1. MnPd3Ga2 in P2/m: DFT (r2SCAN) density of states at the Fermi level 0.31 per eV per atom